DFT results

| crystal | space group | system | theory | remark | result |
|---|---|---|---|---|---|
| Ag2 In1 O4 Sc1 | #164 | (10-10) slab, 8.4 Å thick film | r2SCAN | - | specific surface energy 0.9 J m-2 |
| Ba2 Cu1 O3 | #71 | O-site S (next to 2 Cu), 1 of 15 replaced | LDA | doubtful: it includes the strain energy of another functional's geometry | ΔE_sub 2.7 eV |
| Ni4 U1 Zn1 | #216 | neutral U-on-Zn antisite defect, 24-atom supercell | PBEsol | - | N(E) within ~0.4 eV of EF 1.416 states/eV per atom; spin polarization P close to the Fermi level 22.15 %; net magnetic moment of the simulation cell (spin only) 5.04 Bohr magnetons; largest single-site spin moment (m_max) 1.469 Bohr magnetons |
| C1 Sn2 Y4 | #139 | (100) slab, 4.7 Å thick film | HISS | - | calculated lowest direct bandgap 0.812 eV |
| YScO3 | Pnma | Nb substituting for Y, 25% Nb | PBEsol+DMFT | - | maximum dynamically screened moment of a d shell in the paramagnetic state 1.742 Bohr magnetons; largest instantaneous d-shell moment m_inst 2.033 Bohr magnetons |
| Ge2 Hf2 Mo1 Ta1 | #26 | - | r2SCAN | - | mean separation ⟨d⟩ between tantalum and its 6 closest neighbors 2.684 angstrom |
| Ag2 La3 Zn1 | #123 | (110) slab, 10.6 Å thick film | r²SCAN+SOC | - | N(E) within ~0.2 eV of EF 0.980 states/eV per atom |
| Cd3 S2 Se3 Zn2 | #160 | (11-20) slab, 6.1 Å thick film | HSEsol | - | calculated band gap Eg 2.6 eV |